DFT results

CO2 adsorbed on Ru(0001) precovered with 5.9 O per nm², 1.02 nm² cell
functional: RPBE//rev-vdW-DF2
remark: the same calculation in rev-vdW-DF2 missed its lab check on clean surfaces
adsorption energy (negative if bound): 0.16 eV